DFT results

## NbNiCuIn (F-43m)
BLYP results
lowest zone-centre optic mode frequency (negative when imaginary): 124.2 cm^-1